Computed values

formula & symmetry & system & theory & result \\
\hline
TlIO3 & R3m & - & r2SCAN, for one domain at 0 K & size of the longitudinal piezoelectric coefficient d along c 58.2 pC/N \\
ordered In$_{0.5}$Al$_{0.5}$O & R32 & - & r²SCAN & volume 14 Å³/atom \\
SnTa2Se4 & R-3m & - & r2SCAN+rVV10 & density 8.34 g/cm³; energy above competing phases 5 meV/atom; cohesive energy 5.22 eV/atom \\
Ba$_{2}$CaUO$_{6}$ & P2$_{1}$/c & temperature: 300 & Boltzmann equation in PET-OMat, on a structure that the potential relaxed and DFT didn't & mean lattice thermal conductivity at 300 K by the Boltzmann equation in a learned potential 1.53 W/(m K); lattice thermal conductivity in its best direction at 300 K by the Boltzmann equation in a learned potential 1.72 W/(m K); lattice thermal conductivity in its worst direction at 300 K by the Boltzmann equation in a learned potential 1.33 W/(m K); ratio of the best direction's lattice thermal conductivity to the worst's at 300 K by the Boltzmann equation in a learned potential 1.29; mean lattice thermal conductivity with one isotope of each element at 300 K by the Boltzmann equation in a learned potential 1.53 W/(m K); mean width of the phonons, as a share of their frequency, at 300 K by the Boltzmann equation in a learned potential 3.9 % \\
Zr3Mo3SiP2 & P-62m & - & r²SCAN & root-mean-square Fermi velocity 2.75 10⁵ m/s; ratio of the highest to the lowest plasma frequency 1.64 \\
ordered AgIn$_{0.5}$Al$_{0.5}$Te$_{2}$ & I$\bar{4}$ & - & DD-RSH-CAM with spin-orbit coupling & calculated band gap 1.6 eV \\
Mn2F5 & P-1 & temperature: 300 & Boltzmann equation in PET-OMat, on a structure that the potential relaxed and DFT didn't & ratio of the best direction's lattice thermal conductivity to the worst's at 300 K by the Boltzmann equation in a learned potential 2.93; mean width of the phonons, as a share of their frequency, at 300 K by the Boltzmann equation in a learned potential 7.9 %; share of the lattice thermal conductivity that is tunnelling between modes at 300 K by the Boltzmann equation in a learned potential 34 %; share of the heat-carrying phonons' scattering that is by four-phonon collisions at 300 K by the Boltzmann equation in a learned potential 18 %; free path beyond which half of the heat is carried at 300 K by the Boltzmann equation in a learned potential 3.7 nm \\
LiMg$_{2}$InTe$_{3}$ & P3m1 & - & r2SCAN+rVV10 & net moment 0.0 μB/atom \\